crystal, symmetry, functional, result
NbZrC₂, "P3m1, No. 156", PBEsol, mass per unit volume 6.337 g/cc; mean nearest-neighbor separation 2.148 Å; unit-cell edge length a 3.702 Å; unit cell dimension c 18.38 Å; mean Zr-site bond distance (CN = 4) 2.236 Å
Na₂Cu₂MoO₆, "C2, No. 5", PBEsol, mass per unit volume 4.519 g/cc; mean nearest-neighbor separation 1.989 Å; unit-cell edge length a 5.840 Å; b 8.457 Å; unit cell dimension c 6.019 Å; interaxial angle β in the conventional cell 115.5 degrees